crystal & symmetry & theory & result \\
\hline
CsYbGeTe3 & Cmcm & r2SCAN+rVV10 & total DOS at the Fermi energy calculated with SOC 1.02 per eV per atom \\
Sc₃Sn₇ & No. 65 & r2SCAN & total DOS at the Fermi energy calculated with SOC 0.37 per eV per atom \\
K₂Pd₂S₄U & No. 12 & r2SCAN & total DOS at the Fermi energy calculated with SOC 0.29 per eV per atom \\
Rh₇W & No. 225 & r2SCAN & total DOS at the Fermi energy calculated with SOC 0.87 per eV per atom; atomisation energy per atom including spin-orbit effects 5.65 eV per atom \\
Ge₄Pt₃ScSr₂ & No. 115 & r2SCAN & total DOS at the Fermi energy calculated with SOC 0.46 per eV per atom \\
Hf2MnAu & P4/mmm & r2SCAN & total DOS at the Fermi energy calculated with SOC 0.58 per eV per atom \\
Au₂Zr & No. 139 & r2SCAN & total DOS at the Fermi energy calculated with SOC 0.33 per eV per atom \\
Y12Ni6Bi & Im-3 & r2SCAN & total DOS at the Fermi energy calculated with SOC 0.88 per eV per atom \\
Lu3BiSe2 & P-3m1 & r2SCAN & total DOS at the Fermi energy calculated with SOC 0.36 per eV per atom \\
Al₅AuTi₆ & No. 10 & r2SCAN & total DOS at the Fermi energy calculated with SOC 0.56 per eV per atom \\
B₄Ga₃Pt₉ & No. 190 & r2SCAN & total DOS at the Fermi energy calculated with SOC 0.29 per eV per atom \\
Y2VIr3 & R-3m & r2SCAN & total DOS at the Fermi energy calculated with SOC 0.59 per eV per atom; atomisation energy per atom including spin-orbit effects 6.21 eV per atom \\
FeHf₂Ni₉ & No. 123 & r2SCAN & total DOS at the Fermi energy calculated with SOC 0.31 per eV per atom; atomisation energy per atom including spin-orbit effects 5.15 eV per atom \\
MoPd₆Sn & No. 123 & r2SCAN & total DOS at the Fermi energy calculated with SOC 0.56 per eV per atom \\
NSnZr₂ & No. 194 & r2SCAN & total DOS at the Fermi energy calculated with SOC 0.42 per eV per atom \\
ordered Hg₀.₇₅Zn₀.₂₅Se & No. 121 & r2SCAN+rVV10 & total DOS at the Fermi energy calculated with SOC 0.00 per eV per atom \\